compound & symmetry & system & functional & result \\
\hline
CoRh5Mo2 & Amm2 & neutral interstitial N atom, supercell of 32 atoms & DFT (PBEsol) & N(E) within ~0.4 eV of EF 0.858 states/eV per atom; spin polarisation in the vicinity of the Fermi level 1.02 %; largest local magnetic moment (spin contribution) 0.744 μ_B \\
sulfuric anhydride & P2_1/c & Cu substituting for S, 12.5% Cu doping & MS-PBEl & computed largest energy gap near the Fermi level 3.681 eV; computed highest occupied to lowest unoccupied eigenvalue gap 0.398 eV \\